Computed values

formula	symmetry	case	functional	result
hcp aluminum	P63/mmc, #194	neutral O at an interstitial site, 36-atom cell	DFT (PBEsol)	mean density of states in a window of roughly ±0.4 eV centred on E_F 0.402 states/eV per atom
beta-PdBi2	-	-	PBE+D3(BJ)	mean density of states in a window of roughly ±0.4 eV centred on E_F 0.386 states/eV per atom
Ti2HfCN2	I4/mmm	Se substituting for N, 1 in 10	DFT (PBEsol)	mean density of states in a window of roughly ±0.4 eV centred on E_F 0.319 states/eV per atom
rhombohedral HfCaAs2	R-3m, #166	under -0.5% of biaxial strain in the (0001) plane ({111} on the underlying cubic axes)	DFT (PBEsol)	mean density of states in a window of roughly ±0.4 eV centred on E_F 0.178 states/eV per atom
Ga3AsSb2	P3m1	neutral Ga-on-Sb antisite (site 1 of 2), 24-atom cell	LAK	mean density of states in a window of roughly ±0.4 eV centred on E_F 0.183 states/eV per atom
Ti4HgPbC2	P-6m2	neutral Ti interstitial, 32-atom cell	DFT (PBEsol)	mean density of states in a window of roughly ±0.4 eV centred on E_F 0.483 states/eV per atom
orthorhombic ordered Hf0.5Ti0.5Si	Pmc21, #26	Mn-for-Ti substitution, 1 in 8	AM05	mean density of states in a window of roughly ±0.4 eV centred on E_F 0.410 states/eV per atom; spin polarization near E_F 7.51 %; M_tot per cell 2.869 μ_B; highest spin magnetic moment among all atomic sites 2.804 μ_B
triclinic Al12Mo2WTi	P-1, #2	-	revTPSS	mean density of states in a window of roughly ±0.4 eV centred on E_F 0.317 states/eV per atom